Simulation summary

crystal, symmetry, case, theory, remark, result
Bi2In2S5O, "P1, no. 1", -1.5% (010) biaxial strain, DFT-r2SCAN, -, largest O–ligand distance in the first coordination shell 2.307 angstrom; strain perpendicular to the (010) plane 1.906 %
ordered Mg0.25Cd0.5Zn0.25Te, "P-42m, no. 111", -, DFT-r2SCAN, -, mean atomic volume 33.1 Å³/atom
In3Al2SbSe6, "C2/m, no. 12", -, HSE12s, -, computed minimum direct band gap 0.552 eV
ordered Mg0.75Zn0.25S, "R-3m, no. 166", -, PET-MAD-S 1.6 (machine-learned potential), -, enthalpy of formation -1.45 eV/atom
MgLaAuP2, "P3m1, no. 156", -, DFT-PBEsol, -, elastic stiffness coefficient c13 51.30 GPa; elastic stiffness coefficient c33 135.2 GPa; elastic stiffness coefficient c44 32.70 GPa; ν_VRH 0.284; longitudinal sound speed in the polycrystalline material 4.617 km s⁻¹; transverse elastic wave velocity in the polycrystal 2.534 km s⁻¹
LiRhF4, "Cmmm, no. 65", -, Hartree-Fock+SOC, without LO-TO splitting, top zone-centre optical mode 609 1/cm
SnZr3S8, "C2/m, no. 12", -, r²SCAN+D3(BJ), -, average distance from the Zr site to its 6 nearest neighbors 2.568 angstrom
ordered Cd0.25Hg0.5Zn0.25S, "P3m1, no. 156", -, MS-PBEl, doubtful: it includes the strain energy of another functional's geometry, enthalpy of formation -0.34 eV/atom